Calculated properties

Compound & Symmetry & Theory & Result \\
\hline
Ni2GeP & Pnma & r²SCAN & average QTAIM atomic volume of Ni 11.0 Å³; average QTAIM atomic volume of Ge 15.9 Å³; average QTAIM atomic volume of P 14.1 Å³ \\
Ba₃Pb₂(BO₃)₃Br & C222₁ & r²SCAN & average QTAIM atomic volume of Ba 24.4 Å³; average QTAIM atomic volume of Pb 22.7 Å³; average QTAIM atomic volume of B 1.7 Å³; average QTAIM atomic volume of O 16.0 Å³; average QTAIM atomic volume of Br 37.2 Å³ \\
CsLiSrCl₄ & P2₁/m & r2SCAN+rVV10 & average QTAIM atomic volume of Cs 38.7 Å³; average QTAIM atomic volume of Li 3.3 Å³; average QTAIM atomic volume of Sr 18.8 Å³; average QTAIM atomic volume of Cl 34.5 Å³ \\
Y₅Ir₁₉Si₁₂ & P-62m & r²SCAN & average QTAIM atomic volume of Y 13.8 Å³; average QTAIM atomic volume of Ir 20.2 Å³; average QTAIM atomic volume of Si 8.8 Å³ \\
ZnF₂·2H₂O & C2/m & r2SCAN+rVV10 & average QTAIM atomic volume of Zn 8.5 Å³; average QTAIM atomic volume of O 15.4 Å³; average QTAIM atomic volume of H 1.5 Å³; average QTAIM atomic volume of F 13.5 Å³ \\
CaNi₉Si₃ & C2/m & r²SCAN & average QTAIM atomic volume of Ca 11.3 Å³; average QTAIM atomic volume of Ni 11.9 Å³; average QTAIM atomic volume of Si 11.5 Å³ \\
C₁₂H₁₂CdO₆ & C222₁ & r2SCAN+rVV10 & average QTAIM atomic volume of Cd 15.9 Å³; average QTAIM atomic volume of H 4.6 Å³; average QTAIM atomic volume of C 10.0 Å³; average QTAIM atomic volume of O 16.8 Å³ \\
CeYPdSe₃ & Cmcm & r²SCAN & average QTAIM atomic volume of Ce 21.0 Å³; average QTAIM atomic volume of Y 14.9 Å³; average QTAIM atomic volume of Pd 20.5 Å³; average QTAIM atomic volume of Se 28.0 Å³ \\
Ca₆Te₅ & C2/m & r2SCAN+rVV10 & average QTAIM atomic volume of Ca 16.9 Å³; average QTAIM atomic volume of Te 49.8 Å³ \\
PrAsTe & Pnma & r2SCAN+rVV10 & average QTAIM atomic volume of Pr 20.6 Å³; average QTAIM atomic volume of As 25.8 Å³; average QTAIM atomic volume of Te 36.4 Å³ \\
PuCoC₂ & Amm2 & r²SCAN & average QTAIM atomic volume of Pu 18.0 Å³; average QTAIM atomic volume of Co 11.5 Å³; average QTAIM atomic volume of C 9.8 Å³ \\
AgBi₂SbS₆ & R3 & r2SCAN+rVV10 & average QTAIM atomic volume of Ag 21.8 Å³; average QTAIM atomic volume of Bi 23.2 Å³; average QTAIM atomic volume of Sb 15.4 Å³; average QTAIM atomic volume of S 26.4 Å³ \\
NbCo₅ & F-43m & r²SCAN & average QTAIM atomic volume of Nb 13.3 Å³; average QTAIM atomic volume of Co 11.7 Å³ \\
MgCuZn₁₁ & C2/m & r²SCAN & average QTAIM atomic volume of Mg 6.9 Å³; average QTAIM atomic volume of Cu 14.1 Å³; average QTAIM atomic volume of Zn 15.4 Å³ \\
C₁₁H₁₄N₂O₄S & P2₁ & r2SCAN+rVV10 & average QTAIM atomic volume of C 9.9 Å³; average QTAIM atomic volume of H 5.7 Å³; average QTAIM atomic volume of O 17.2 Å³; average QTAIM atomic volume of N 14.1 Å³; average QTAIM atomic volume of S 5.6 Å³ \\
Sc₂GaTe & Cmcm & r²SCAN & average QTAIM atomic volume of Sc 12.7 Å³; average QTAIM atomic volume of Ga 27.9 Å³; average QTAIM atomic volume of Te 37.0 Å³ \\